First-principles data

When a two-dimensional structure of MoSeTe (bilayer, 0° twist, Se at the hollow site) is calculated with hybrid DFT (HSE06) (remark: doubtful), the ionization energy is 4.43 eV.
When a sheet of InSe is calculated with PBE+D3(BJ), the ionization energy is 6.00 eV.
When a two-dimensional structure of WSSe (two monolayers in the same orientation, selenium above sulfur) is calculated with LDA+SOC (remark: doubtful), the ionization energy is 5.79 eV.
We ran HSE06@PBE on a two-dimensional structure of ordered InSe0.5S0.5 (bilayer, 0° twist, S at the hollow site) (remark: doubtful) and found that its ionization energy is 6.07 eV.
When a sheet of PbSe is calculated with DFT (LDA) (remark: doubtful), the ionization energy is 6.57 eV.
We ran HSE06@PBE on a two-dimensional structure of WSeTe (two monolayers in the same orientation, tellurium above selenium) (remark: doubtful) and found that its ionization energy is 5.44 eV.
When a two-dimensional structure of CdI2 (two stacked monolayers, same orientation, iodine above deeper-lying iodine) is calculated with revPBE+D3(BJ)+SOC, the ionization energy is 5.79 eV.
When a two-dimensional structure of MoS2 (two monolayers stacked with a 180° twist, sulfur over hollow sites) is calculated with rev-vdW-DF2, the ionization energy is 5.63 eV.
When a two-dimensional structure of SnS2 (180°-twisted bilayer, S-on-S stacking) is calculated with PBE+D3(BJ), the ionization energy is 6.74 eV.
When a two-dimensional structure of GeC (bilayer, 0° twist, C at the hollow site) is calculated with DFT (LDA) (remark: doubtful), the ionization energy is 4.86 eV.
When a two-dimensional structure of Sb2SSeTe (two monolayers in the same orientation, tellurium above selenium) is calculated with r2SCAN+D3(BJ) (remark: doubtful), the ionization energy is 5.96 eV.
We ran PBE+D3(BJ) on a two-dimensional structure of Bi2Te2S (bilayer, 180° twist, Te on top of S) (remark: doubtful) and found that its ionization energy is 5.08 eV.
We ran PBE+D3(BJ) on a two-dimensional structure of GaSe (two monolayers stacked with a 180° twist, selenium over hollow sites) and found that its ionization energy is 5.45 eV.
We ran DFT (LDA) on a two-dimensional structure of ordered In0.5Ga0.5S (bilayer, 0° twist, S atop S) (remark: doubtful) and found that its ionization energy is 6.00 eV.
We ran HSEsol on a two-dimensional structure of ZrSSe (bilayer, 180° twist, S on top of Se) (remark: doubtful) and found that its ionization energy is 6.34 eV.
When a two-dimensional structure of Sb2SeTe2 is calculated with MS2 (remark: doubtful), the ionization energy is 5.50 eV.